Calculated properties

Within r2SCAN meta-GGA, KNaSO4 in No. 9 is found to have an E_form of -1.98 eV per atom.

RhPtB in Fdd2 was studied in r2SCAN meta-GGA, where its net spin moment equals 0.00 Bohr magnetons per atom.

Tl3TaS4 in No. 217 was studied in r2SCAN+rVV10, where its density ρ equals 6.84 g/cm^3 and its cohesive energy equals 4.25 eV per atom.

Within HSE06 hybrid DFT, Cs2CuSb in No. 63 is found to have a calculated E_gap of 1.89 eV.

Within r2SCAN meta-GGA, Rb2SrS4 in No. 122 is found to have an E_form of -1.34 eV per atom.

Ti3Cu2P4 in No. 164 was studied in r2SCAN meta-GGA, where its net spin moment equals 0.00 Bohr magnetons per atom.

Cs4Au3I13 in No. 204 was studied in DFT (PBEsol), where its volume per atom equals 42.5 A^3/atom.

Mn3O5 in P-1 was studied in PBE+U, where its volume per atom equals 11.3 A^3/atom.

Pb2LuSbO6 in R3 was studied in r2SCAN meta-GGA, where its volume per atom equals 14.2 A^3/atom.

LaNiBi in No. 216 was studied in r2SCAN meta-GGA, where its net spin moment equals 0.00 Bohr magnetons per atom.

LiLaAg2Sb2 in No. 164 was studied in DFT (PBE), where its net spin moment equals 0.00 Bohr magnetons per atom.

P3N5 in Imm2 was studied in DFT (PBE), where its density ρ equals 3.28 g/cm^3, its energy above the lowest-energy combination of other phases equals 203 meV per atom and its cohesive energy equals 4.66 eV per atom. Measurements on it find a density of 3.65 g/cm³ (γ).